Calculated properties

r²SCAN run on post-perovskite NaIrO3 (011) finished: work function φ = 5.52 eV
r²SCAN run on Mn2TeO6 (P42/mnm) finished: modulus of rigidity = 77 GPa, Young modulus = 203 GPa
HSE run on chalcopyrite CaGeN2 finished: calculated minimum direct band gap = 4.09 eV, calculated energy gap including spin-orbit interaction = 4.09 eV, calculated density = 4.44 g/cm3, formation energy with respect to competing phases = 9 meV atom⁻¹
r2SCAN+U run on CaFe2O4 (Fd-3m) finished: largest atom-resolved magnetic moment = 4.02 μB, net magnetization = 0.00 T, lowest energy among non-FM spin configurations, referenced to FM = -17 meV per magnetic atom [experiment: CaFe2O4 (Pnma): ordered moment = 4 μB (for Fe, 4.2 K)]
r2SCAN, against HSE06's band edges run on SrIn2O4 (Pnma), Sr vacancy finished: EC − ED = 2.65 eV, acceptor ionisation energy (EA − EV) = 1.05 eV, deepest defect energy level (above the VBM or below the CBM, whichever is closer) = 1.18 eV
r²SCAN run on NbPdGe (112) (Pnma, orthorhombic) finished: work function φ = 4.69 eV
r²SCAN run on Zr3Al3C5 (P6_3/mmc, hexagonal) finished: formation energy = -0.69 eV/atom
r2SCAN+rVV10, against HSE06's band edges run on hexagonal GST147 (P-3m1, trigonal), interstitial Co atom (Co(i)) finished: EC − ED = 0.26 eV, acceptor ionisation energy (EA − EV) = 0.25 eV, deepest defect energy level (above the VBM or below the CBM, whichever is closer) = 0.25 eV